Simulation summary

Au$_3$Ag$_2$In (1 0 0) surface (#59), 7.2 Å thick by HISS (remark: doubtful) → density of states within about 0.2 eV of the Fermi level 0.257 states/eV per atom
CaY$_2$Te$_3$, (010) film, ~9 Å thick, outermost Ca replaced by Sr by HSE06 → work function 2.51 eV
HfTiNiSi$_2$ (#119), zirconium substitutional on hafnium (Zr$_{\mathrm{Hf}}$), sublattice concentration 1/5 by PET-OMAD-S+D3(BJ) (machine-learned potential) → substitution energy -0.34 eV
CaCuPtGe$_2$ (#119), hafnium substitutional on calcium (Hf$_{\mathrm{Ca}}$), sublattice concentration 1/5 by mBEEF (remark: doubtful: it includes the strain energy of another functional's geometry) → substitution energy 1.38 eV
Sr$_2$PtSn$_6$ (#164) by r²SCAN+SOC → volume 27.0 Å³ per atom
Mg$_3$Pd (#185), neutral missing magnesium atom (v$_{\mathrm{Mg}}$) (site 2 of 4), in the palladium-rich limit, using a cell of 24 atoms by r2SCAN → formation energy 0.45 eV
Hf$_2$TaAu (#123) by PBEsol → lowest optical phonon at the zone centre (negative if imaginary) 93.16 cm⁻¹
TeSe$_2$ (#5), sheet, 1-layer-thick film by evGW0@r²SCAN → calculated band gap 3.63 eV
KInS (0 0 1) surface (#63), 15.0 Å thick by PBEsol → surface energy 0.21 J/m²
BaAg$_6$In$_6$ (#12), neutral barium-on-indium antisite defect (Ba$_{\mathrm{In}}$) (site 3 of 3), 26-atom host supercell, chemical potentials taken from the elemental phases by r2SCAN → formation energy 0.88 eV
ordered Cd$_{0.2}$Zn$_{0.8}$S$_{0.4}$Se$_{0.6}$ (11$\bar{2}$0) surface (#160), 6.0 Å thick by HISS → calculated band gap 3.36 eV
Pt$_5$Cu$_2$Ga (#55) by PET-OMAD-S (machine-learned potential) → volume 14.0 Å³ per atom
Ag$_2$CdSiSe$_4$ (#121), mercury substitutional on silver (Hg$_{\mathrm{Ag}}$), sublattice concentration 1/8 by r2SCAN → lattice constant a 5.866 Å, lattice constant c 12.17 Å, mean distance from the doped site to its 4 nearest neighbours 2.765 Å, change in volume per atom 1.824 %
RhCu4Al5, (110) film, about 9 Å thick ({310} on the underlying cubic axes), with Co for the outermost Cu by MGGAC (remark: doubtful) → largest spin moment on one atom 1.545 μB
magnesium metasilicate ilmenite, gold substitutional on silicon (Au$_{\mathrm{Si}}$), sublattice concentration 1/8 by r2SCAN → calculated widest gap near the Fermi level 3.192 eV, calculated gap between filled and empty levels 1.006 eV; vs expt.: undoped MgSiO3 (enstatite, Pbca): band gap = 8.8 eV (300 K, normal-incidence specular reflectance)
AgBS2, (100) film, about 13 Å thick (on the ordered crystal's own axes) by r2SCAN → electron affinity 4.22 eV
sodium uranium fluoride (Na2UF6) (P321, no. 150) by HSE06 (remark: doubtful) → calculated widest gap near the Fermi level 3.492 eV
Cu$_2$SbTe$_3$ (0 1 0) surface (#9), 22.0 Å thick by mBEEF → density of states within about 0.2 eV of the Fermi level 0.516 states/eV per atom
Sc$_4$PdGa$_3$ (#25), neutral scandium-on-gallium antisite defect (Sc$_{\mathrm{Ga}}$) (site 2 of 3), 32-atom host supercell, chemical potentials taken from the elemental phases by r2SCAN → formation energy 1.87 eV
CuO2F2 (C2/m) by r²SCAN+D3(BJ)-ATM → calculated widest gap near the Fermi level 0.829 eV, calculated gap between filled and empty levels 0.829 eV
Ta5Rh (P4/mmm), (110) surface, 6.9 Å film by HSE06 → work function 4.61 eV
orthorhombic calcium fluoride by PBEsol → electron effective mass 0.54 electron masses
Sr3CaO12 (C2) by HSE06 → volume 13.9 Å³ per atom
Y$_2$TiPd$_9$ (#123), neutral native yttrium interstitial (Y$_{\mathrm{i}}$), 24-atom host supercell, chemical potentials taken from the elemental phases by PET-OMat-S (machine-learned potential) (remark: doubtful: the cell's symmetry or starting geometry may have kept it from a lower structure) → formation energy 5.30 eV
Ti$_3$RuZn$_2$ (1 0 1) surface (#123), 8.8 Å thick by LDA → density of states within about 0.2 eV of the Fermi level 0.914 states/eV per atom
iron(II) pyrophosphate (#14), neutral interstitial copper atom (Cu$_{\mathrm{i}}$), 44-atom host supercell, chemical potentials taken from the elemental phases by PBEsol → formation energy 2.54 eV
SrMgZnGe$_2$ (1 0 0) surface (#119), 8.8 Å thick by PET-MAD-S 1.6 (machine-learned potential) → surface energy 0.97 J/m²
SnSSe (#12), sheet, 1-layer-thick film by rVV10 → electron effective mass 0.35 electron masses
Ni$_3$GeSi$_2$ (#11), neutral missing germanium atom (v$_{\mathrm{Ge}}$), 24-atom simulation cell by TM → density of states within about 0.4 eV of the Fermi level 0.281 states/eV per atom
AgHg2InSe3S (Cm) by SCAN (remark: doubtful: it includes the strain energy of another functional's geometry) → formation energy -0.34 eV per atom
BaBr2F8 (I-4) by PBEsol → calculated widest gap near the Fermi level 3.369 eV, calculated gap between filled and empty levels 3.369 eV
ScGaAl (1 0 0) surface (#62), 9.9 Å thick by HSE06 → density of states within about 0.2 eV of the Fermi level 0.544 states/eV per atom